First-principles data

Within G0W0@r²SCAN (with r²SCAN's spin-orbit coupling added), AgPS (space group Pnma, orthorhombic) is found to have a theoretical smallest direct gap from G0W0 with spin-orbit coupling of 1.17 eV and a theoretical energy difference between the lowest direct and fundamental quasiparticle gaps (G₀W₀ including spin–orbit coupling) of 0.17 eV. Within G0W0@r²SCAN, Th2S3-type Ti₂O₃ is found to have a theoretical smallest direct gap from G0W0 with spin-orbit coupling of 0.64 eV and a theoretical energy difference between the lowest direct and fundamental quasiparticle gaps (G₀W₀ including spin–orbit coupling) of 0.09 eV. CdAlSbTe (space group R3m) was studied in G0W0@r²SCAN (with r²SCAN's spin-orbit coupling added), where its theoretical smallest direct gap from G0W0 with spin-orbit coupling equals 1.74 eV and its theoretical energy difference between the lowest direct and fundamental quasiparticle gaps (G₀W₀ including spin–orbit coupling) equals 0.00 eV. K3SbSe4 (space group R3c) was studied in G0W0@r²SCAN (with r²SCAN's spin-orbit coupling added), where its theoretical smallest direct gap from G0W0 with spin-orbit coupling equals 3.24 eV and its theoretical energy difference between the lowest direct and fundamental quasiparticle gaps (G₀W₀ including spin–orbit coupling) equals 0.00 eV.